DFT results

divanadium carbide in P-3m1, no. 164, (10-10) slab, 9.9 Å film / DFT-PBE (remark: doubtful: it includes the strain energy of another functional's geometry) / surface energy σ: 3.42 J/m^2
hcp cobalt, (0001) slab, 9.9 Å film / DFT-PBEsol / surface energy σ: 2.55 J/m^2; vs observed: Co (β (HCP), P63/mmc): mean surface energy = 2.1 J/m²
ordered InP0.8As0.2 in R3m, no. 160, (11-20) slab, 4.2 Å film / DFT (LDA) (remark: doubtful: it includes the strain energy of another functional's geometry) / surface energy σ: 0.61 J/m^2
zirconium tantalum carbide (ZrTa4C5) in C2/m, no. 12, (100) slab, 4.6 Å film / DFT-PBEsol / surface energy σ: 4.14 J/m^2
RuNi in P4/mmm, (110) surface, 9.1 Å film / DFT-r2SCAN / surface energy σ: 2.79 J/m^2
aluminum antimonide, (110) slab, 4.4 Å film / DFT-r2SCAN / surface energy σ: 0.54 J/m^2
hcp Hf in P63/mmc, (10-10) surface, 16.6 Å film / PW91 (remark: doubtful: it includes the strain energy of another functional's geometry) / surface energy σ: 1.84 J/m^2
ordered CoGe0.5Si0.5 in P21, no. 4, (100) slab, 13.6 Å film / DFT (LDA) (remark: doubtful: it includes the strain energy of another functional's geometry) / surface energy σ: 1.94 J/m^2
MnP-type cobalt monophosphide, (001) slab, 8.2 Å film / DFT-PBE (remark: doubtful: it includes the strain energy of another functional's geometry) / surface energy σ: 1.76 J/m^2
TiCoCuAl in P4mm, (110) surface, 9.9 Å film / r2SCAN+rVV10 (remark: doubtful: it includes the strain energy of another functional's geometry) / surface energy σ: 2.06 J/m^2
ordered W0.25Mo0.75 in Cmmm, no. 65, (010) slab, 11.1 Å film / DFT-r2SCAN (remark: doubtful: it includes the strain energy of another functional's geometry) / surface energy σ: 3.08 J/m^2
θ-aluminum oxide in C2/m, no. 12, (001) slab, 5.5 Å film / rigid-ion Morse (force field) / surface energy σ: 1.91 J/m^2; vs observed: Al2O3 (phase not stated): mean surface energy = 0.905 J/m² (polycrystal)